Simulation summary

- NH<sub>2</sub>NH adsorbed on a (111) rhodium surface already carrying 1.9 acetylacetonate groups per square nanometer, 1.57 nm² cell, acac: acetylacetonate: rev-vdW-DF2 (remark: this method missed its lab check on clean surfaces; the clean surface's cell may differ in width) change in adsorption energy from the clean surface (positive if weaker) -0.06 eV
- antipolar orthorhombic ZrO<sub>2</sub> (Pbca) with 6.25 cat.% Al, 6.25 cat.% Y and charge-compensating oxygen vacancies (3.12% of O sites), unstressed, disorder represented by a single Zr<sub>28</sub>Al<sub>2</sub>Y<sub>2</sub>O<sub>62</sub> quasirandom cell: r2SCAN+rVV10 (remark: not checked against measurements; a more distorted form of the stress-free polar phase is lower) energy relative to the polar Pca21 phase -19.4 meV per formula unit
- reduced-density amorphous InGaZnO<sub>4</sub> (ρ = 5.53 g cm⁻³), In atom (neighbours O at 2.08, 2.13, 2.14, 2.41 and 2.58 Å; nearest metal Ga at 3.10 Å; 1.93 Å from the defect) with the most spin in its sphere at an O vacancy holding one H (charge 0; as H on metal; the missing O was bonded to 3 In and 1 Ga; nearest metals In at 1.9 Å, Zn at 2.1 Å, In at 2.3 Å, Ga at 3.0 Å and Ga at 3.5 Å): HSE06 on r2SCAN geometries (remark: not checked against measurements; a learned potential made the glass; this method's Ga and In couplings were 30 to 70% too small in two measured radicals; the isotropic part lacks core polarization; this form is never the stable one in HSE06) isotropic ¹¹⁵In hyperfine coupling 4199 MHz, principal ¹¹⁵In hyperfine value (smallest in size) 4123 MHz, principal ¹¹⁵In hyperfine value (middle in size) 4130 MHz, principal ¹¹⁵In hyperfine value (largest in size) 4343 MHz
- dissociative electron attachment to gas-phase HO<sub>2</sub> yielding O⁻ and OH, parent molecule: hydroperoxyl radical: PBE0-D3(BJ)//ωB97X-D3(BJ) (remark: not checked against measurements) thermochemical threshold energy at 0 K 1.52 eV
- magnesia (space group Fm-3m), selenium on the oxygen site: DD-RSH-CAM (remark: the host's gap may be too wide) transition level above valence band (+1/0) 2.15 eV, transition level below conduction band (+1/0) 6.37 eV
- gaseous Ir(hfac)⁺, doublet, cation of: (hexafluoroacetylacetonato)iridium: ωB97X-D3(BJ) Hirshfeld charge on the Ir atom 0.76 e, Hirshfeld charge on the hexafluoroacetylacetonato ligand 0.24 e, Hirshfeld spin population on the Ir atom 0.99, Hirshfeld spin population on the hexafluoroacetylacetonato ligand 0.01
- vitreous SiO<sub>2</sub>, reaction Si-O + H2 → Si-H + H-O of one molecule with one Si-O bond, a single typical 1.63 Å bond between the attacked Si (bound to 4 O) and the leaving O (bound to 2 Si, bond angle 128°): rev-vdW-DF2 on r2SCAN+rVV10 geometries (remark: not checked against measurements; a learned potential made the glass) energy of the molecule beside the bond before it reacts (relative to the free gas and the empty glass) -0.14 eV
- gas-phase dissociation CoCl2(NCMe) → CoCl(NCMe) + Cl, NCMe: acetonitrile: B2GP-PLYP-D3(BJ)//ωB97X-D3(BJ) (remark: not checked against measurements) bond dissociation energy at 0 K 3.18 eV
- the gas-phase dissociation LaO(OH)⁻ → La(OH) + O⁻: ωB97M-V//ωB97X-D3(BJ) (remark: not checked against measurements) dissociation energy at 0 K 6.19 eV
- alpha-Ga2O3 (space group R-3c), Ta on Ga's site, charge +2: r²SCAN displacement of Ta from the lattice site 0.03 Å
- hydroxylated α-Al<sub>2</sub>O<sub>3</sub>(0001) surface with 15.3 bridging OH groups per nm², band of the O-H stretch of hydrogen-bonded OH bonded to two Al (one mode per cell) at the reacting site after the step O-HfCl3* + H2O → O-HfCl2(OH)* + HCl (earlier: HfCl4 binds at O-H and loses Cl as HCl), lateral cell size 1.4 nm²: r2SCAN+rVV10 (remark: such values missed their lab check in r2SCAN+rVV10; the product may have lower forms) harmonic wavenumber 3682 cm-1, harmonic wavenumber with D in place of H 2683 cm-1
- loss of one H atom from adsorbed CH<sub>3</sub>NHCH to the Mo(110) surface, leaving CH<sub>3</sub>NHC* and H*: optB88-vdW//rev-vdW-DF2 (remark: the same calculation in rev-vdW-DF2 missed its lab check) activation barrier from the adsorbed reactant 0.37 eV
- the intermediate in the aqueous cleavage of the Ge-F bond of [GeF5-F]²⁻ by water (helped by HF), 3 further explicit waters, etchant at 1 mol/L, dissociative path; at this point: with the bond broken and nothing in its place: B3LYP-D4/C-PCM (remark: continuum solvation is poor at so high a charge) Ge-F distance (bond to the leaving group) 5.928 Å
- (100)-(2×1) Si<sub>0.5</sub>Ge<sub>0.5</sub> with one H on each dimer atom, etch step (*Ge)(*Si)SiF2 + HF(g) + H2O(g) → (*Si)SiF3 + *GeH + H2O(g) (HF breaking the Si-Ge back bond, with H2O as the proton's relay; once the site has reacted with 1 HF), Si centre initially coordinated by F at 1.60 and 1.60 Å, Si at 2.35 Å and Ge at 2.38 Å, 1.22 nm² supercell: rev-vdW-DF2//r2SCAN+rVV10 (remark: r2SCAN+rVV10 missed its lab check on barriers; a lower path may exist; one random arrangement of the alloy) activation barrier (from the adsorbed state) 1.09 eV, transition-state energy (relative to the separated reactants) 0.34 eV, reverse barrier (from the adsorbed products) 1.28 eV
- cubic indium sesquioxide, nickel on the indium site, In site with S<sub>6</sub> symmetry, charge state +1, free-carrier scattering neglected, defect concentration 1 × 10²⁰ cm⁻³: r2SCAN + T-matrix and Boltzmann transport (remark: this method missed its lab check on dopants that give free carriers; the defect's scattering is probably a little low; the change in the bonds probably reaches beyond the atoms calculated) mean phonon-defect scattering rate (0.5 THz) 0.025 ns⁻¹, mean phonon-defect scattering rate (1 THz) 0.33 ns⁻¹, mean phonon-defect scattering rate (1.5 THz) 1.4 ns⁻¹, mean phonon-defect scattering rate (2 THz) 4.1 ns⁻¹, mean phonon-defect scattering rate (3 THz) 30 ns⁻¹, mean phonon-defect scattering rate (4 THz) 47 ns⁻¹
- the gas-phase ion-pair formation e⁻ + ZrFCl2 → ZrFCl⁺ + Cl⁻ + e⁻: PBE0-D3(BJ)//ωB97X-D3(BJ) (remark: not checked against measurements) thermochemical threshold energy at 0 K 8.99 eV
- the gas-phase reaction InF3(PH3) → InF3 + PH3: CCSD(T)//PBE0-D3(BJ) bond dissociation enthalpy at 298 K 82.3 kJ/mol
- Ru(CH<sub>3</sub>CH) on Ru(10-15): rev-vdW-DF2 (remark: this method missed its lab check) formation energy (against Ru(s), CH4(g) and H2(g)) 1.17 eV
- bare AlN(10-10) surface, recoil ejection of N from the surface, outermost surface N, 3-fold coordinated to Al, kicked straight out along the normal, lateral cell area 0.93 nm², 0 K: RPBE on r2SCAN geometries (remark: not checked against measurements) frozen-atom removal energy (to take neutral N far away with every atom frozen) 8.42 eV
- amorphous InZnO_x (In/Zn = 5/1), In atom (bonded to 5 O and 1 H; to 6 O without the defect; 2.03 Å from the defect) at an O vacancy holding one H (charge +1; as H on metal; the missing O was bonded to 4 In; nearest metals In at 2.0 Å, In at 2.2 Å, In at 2.8 Å, In at 3.0 Å and In at 3.6 Å): LAK on r2SCAN geometries (remark: such values missed their lab check, which had only other elements; a learned potential made the glass) quadrupole coupling C_Q of ¹¹⁵In 59 MHz
- bare (111) face of platinum, tetrakis(dimethylamido)hafnium adsorbed on a full inhibitor layer of trimethoxy(propyl)silane (bound by Si(nPr)(OMe)3 → SiC6H15O3* + ½ H2; 1.8 per nm²), at a gas pressure of 10 Pa, in a 1.67 nm² simulation cell: transition-state theory on optB88-vdW//r2SCAN+rVV10 (remark: not checked against measurements; with estimated vibrations) log10 of the equilibrium fractional coverage by the intact molecule, ignoring reactions (250 °C) -8.6
- 4H-SiC(0001) with 1 ML of H (one atop each surface Si), bis(ethylcyclopentadienyl)ruthenium adsorbed, lateral cell area: 0.98 nm²: r2SCAN+rVV10 (remark: crowded by its periodic images; on the hexagonally stacked one of this polytype's two terraces) shortest distance from the molecule's H to the surface's H 2.26 Å, net Bader charge of the adsorbed molecule -0.02 e
- gas-phase dissociative electron attachment e⁻ + WCp2H → WCp2⁻ + H: ωB97M-V//ωB97X-D3(BJ) (remark: not checked against measurements) thermochemical threshold energy at 0 K 2.64 eV
- GeHI<sub>3</sub>⁻(g) → GeHI<sub>2</sub>⁻(g) + I(g): ωB97M-V//ωB97X-D3(BJ) (remark: not checked against measurements) dissociation energy at 0 K 1.29 eV